Calculated properties

- YNb2N4 (Cmcm): r2SCAN interband ε2 (0.5 eV) 1.3, interband ε2 (0.75 eV) 1.8, interband ε2 (1 eV) 3.9, interband ε2 (1.25 eV) 7.3, interband ε2 (1.5 eV) 8.3, interband ε2 (2 eV) 6.5
- HfTaCo (No. 69): r2SCAN interband ε2 (0.5 eV) 101, interband ε2 (0.75 eV) 66, interband ε2 (1 eV) 53, interband ε2 (1.25 eV) 41, interband ε2 (1.5 eV) 36, interband ε2 (2 eV) 25
- CuAl₄ (No. 87): r2SCAN interband ε2 (3 eV) 13, interband ε2 (5 eV) 3.7
- Y₂Al (No. 139): r2SCAN interband ε2 (3 eV) 11, interband ε2 (5 eV) 4.5
- Ta₃Nb₄Ni₆ (No. 166): r2SCAN interband ε2 (0.5 eV) 133, interband ε2 (0.75 eV) 94, interband ε2 (1 eV) 54, interband ε2 (1.25 eV) 41, interband ε2 (1.5 eV) 34, interband ε2 (2 eV) 24
- LaHfPd₂ (No. 123): r2SCAN interband ε2 (0.5 eV) 49, interband ε2 (0.75 eV) 35, interband ε2 (1 eV) 27, interband ε2 (1.25 eV) 21, interband ε2 (1.5 eV) 15, interband ε2 (2 eV) 12
- IrSnP (No. 14): r2SCAN interband ε2 (3 eV) 16, interband ε2 (5 eV) 12
- Sr2Pd4Sn3 (Cmce): r2SCAN interband ε2 (3 eV) 7.5, interband ε2 (5 eV) 6.3
- MgNb₂Ru₃ (No. 123): r2SCAN interband ε2 (0.5 eV) 43, interband ε2 (0.75 eV) 33, interband ε2 (1 eV) 31, interband ε2 (1.25 eV) 31, interband ε2 (1.5 eV) 36, interband ε2 (2 eV) 32
- Sr₅Ag₅Zn₂ (No. 12): r2SCAN interband ε2 (0.5 eV) 80, interband ε2 (0.75 eV) 49, interband ε2 (1 eV) 31, interband ε2 (1.25 eV) 21, interband ε2 (1.5 eV) 15, interband ε2 (2 eV) 9.5
- Y₃ScZn₂ (No. 123): r2SCAN interband ε2 (3 eV) 12, interband ε2 (5 eV) 5.0
- MgPt₂Sn₂ (No. 12): r2SCAN interband ε2 (0.5 eV) 23, interband ε2 (0.75 eV) 17, interband ε2 (1 eV) 18, interband ε2 (1.25 eV) 23, interband ε2 (1.5 eV) 25, interband ε2 (2 eV) 17
- Ta2Nb2Ru (I4/mmm): r2SCAN interband ε2 (0.5 eV) 65, interband ε2 (0.75 eV) 58, interband ε2 (1 eV) 51, interband ε2 (1.25 eV) 47, interband ε2 (1.5 eV) 42, interband ε2 (2 eV) 29
- Sr₂AgIn₆ (No. 164): r2SCAN interband ε2 (0.5 eV) 101, interband ε2 (0.75 eV) 67, interband ε2 (1 eV) 47, interband ε2 (1.25 eV) 32, interband ε2 (1.5 eV) 23, interband ε2 (2 eV) 13
- Sc₂MgRh₅Si₂ (No. 127): r2SCAN interband ε2 (0.5 eV) 69, interband ε2 (0.75 eV) 46, interband ε2 (1 eV) 33, interband ε2 (1.25 eV) 33, interband ε2 (1.5 eV) 22, interband ε2 (2 eV) 15
- BaCa2Pd (Cmcm): r2SCAN interband ε2 (0.5 eV) 49, interband ε2 (0.75 eV) 41, interband ε2 (1 eV) 30, interband ε2 (1.25 eV) 26, interband ε2 (1.5 eV) 16, interband ε2 (2 eV) 8.5
- TiVAl (No. 194): r2SCAN interband ε2 (0.5 eV) 38, interband ε2 (0.75 eV) 25, interband ε2 (1 eV) 21, interband ε2 (1.25 eV) 26, interband ε2 (1.5 eV) 29, interband ε2 (2 eV) 32
- Y₃Cu₄Ga₄ (No. 71): r2SCAN interband ε2 (0.5 eV) 70, interband ε2 (0.75 eV) 37, interband ε2 (1 eV) 24, interband ε2 (1.25 eV) 21, interband ε2 (1.5 eV) 19, interband ε2 (2 eV) 11
- YCoAl3 (Pnma): r2SCAN interband ε2 (0.5 eV) 59, interband ε2 (0.75 eV) 52, interband ε2 (1 eV) 36, interband ε2 (1.25 eV) 23, interband ε2 (1.5 eV) 16, interband ε2 (2 eV) 13
- Li₂Pd₃Ge (No. 164): r2SCAN interband ε2 (3 eV) 8.6, interband ε2 (5 eV) 5.8
- BaAlF₆ (No. 166): r2SCAN interband ε2 (3 eV) 0.42, interband ε2 (5 eV) 0.00
- La₂RhIn (No. 62): r2SCAN interband ε2 (3 eV) 13, interband ε2 (5 eV) 8.3
- Fe₆GeSi (No. 123): r2SCAN interband ε2 (3 eV) 11, interband ε2 (5 eV) 8.2
- Mg₂Ir₅BeB₂ (No. 127): r2SCAN interband ε2 (3 eV) 11, interband ε2 (5 eV) 11
- Sr₂AgZn (No. 123): r2SCAN interband ε2 (3 eV) 6.2, interband ε2 (5 eV) 4.1
- Au₄Sb (No. 74): r2SCAN interband ε2 (3 eV) 13, interband ε2 (5 eV) 5.4
- Rh₅Zn₂SnB₂ (No. 127): r2SCAN interband ε2 (0.5 eV) 47, interband ε2 (0.75 eV) 51, interband ε2 (1 eV) 33, interband ε2 (1.25 eV) 25, interband ε2 (1.5 eV) 21, interband ε2 (2 eV) 20
- Ti₃Ta₂MoB₄ (No. 38): r2SCAN interband ε2 (0.5 eV) 60, interband ε2 (0.75 eV) 36, interband ε2 (1 eV) 24, interband ε2 (1.25 eV) 21, interband ε2 (1.5 eV) 21, interband ε2 (2 eV) 25
- Pt₃AuSn₆ (No. 166): r2SCAN interband ε2 (3 eV) 14, interband ε2 (5 eV) 7.4
- ZrPtZn₁₁ (No. 12): r2SCAN interband ε2 (3 eV) 22, interband ε2 (5 eV) 6.6
- Cu₃PO₄ (No. 215): r2SCAN interband ε2 (3 eV) 1.7, interband ε2 (5 eV) 2.1
- SrPdIn₆ (No. 123): r2SCAN interband ε2 (3 eV) 13, interband ε2 (5 eV) 4.1